LaMg5 (F-43m); DFT (r2SCAN); density: 2.761 g/cm³; mean distance to the nearest neighbour: 3.195 Å; lattice constant a: 8.557 Å; mean distance from the Mg site to its first shell of neighbours: 3.250 Å
Ir2Se3 (R-3m); r2SCAN+rVV10; density: 10.32 g/cm³; mean distance to the nearest neighbour: 2.437 Å; lattice constant a: 3.690 Å; lattice constant c: 50.86 Å; mean distance from the Ir site to its 6 nearest neighbours: 2.544 Å
tetragonal K2GeI6 (I4/m); DFT (r2SCAN); density: 4.240 g/cm³; mean distance to the nearest neighbour: 2.987 Å; lattice constant a: 7.626 Å; lattice constant c: 12.29 Å; mean distance from the I site to its first shell of neighbours: 2.778 Å
tetragonal AgAlZrSe4 (I-4); hybrid DFT (HSE06); density: 4.479 g/cm³; mean distance to the nearest neighbour: 2.454 Å; lattice constant a: 6.046 Å; lattice constant c: 10.99 Å; mean distance from the Zr site to its 4 nearest neighbours: 2.541 Å
trigonal TaNb2SiC4 (P3m1), P3m1 order with 30% unlike pairs; DFT (r2SCAN); density: 6.957 g/cm³; mean distance to the nearest neighbour: 2.011 Å; lattice constant a: 3.298 Å; lattice constant c: 22.45 Å
orthorhombic HfFeH (Pmma); DFT (PBEsol); density: 12.05 g/cm³; mean distance to the nearest neighbour: 1.898 Å; lattice constant a: 4.475 Å; lattice constant b: 3.159 Å; lattice constant c: 4.588 Å; mean distance from the Hf site to its 4 nearest neighbours: 2.269 Å
orthorhombic Mn6Al5Ge (Cmmm); DFT (PBEsol); density: 6.053 g/cm³; mean distance to the nearest neighbour: 2.472 Å; lattice constant a: 4.144 Å; lattice constant b: 12.46 Å; lattice constant c: 5.707 Å; mean distance from the Mn site to its 14 nearest neighbours: 2.686 Å
perfluoronaphthalene (C10F8); r2SCAN+D3(BJ); density: 2.091 g/cm³; mean distance to the nearest neighbour: 1.339 Å; lattice constant a: 8.925 Å; lattice constant b: 6.121 Å; lattice constant c: 8.738 Å; β of the conventional cell: 115.1 °